Computed values

1. Hf1 O8 Si2 Zr1 (Cm): r2SCAN computed lowest direct bandgap 4.981 eV
2. Al1 Li1 Zn1 (P4mm): PBEsol lowest optical-branch frequency at the BZ center (negative for an imaginary mode) 107.0 1/cm
3. Ge1 N4 Si2 (Imma): MACE-MPA-0+D3(BJ) (machine-learned potential) atomic volume 8.8 Å³ per atom
4. P1 Pb1 Sb1 Zn1 (I212121): PBEsol computed Eg 0.00 eV